Compound	Space group	Theory	log-log slope of magnetic moment versus volume	Bulk modulus [GPa]
ScZr2Ag	P4mm, No. 99	r²SCAN	1.25	86.7
InTi4Te8	R-3m, No. 166	r²SCAN+rVV10	4.37	22.5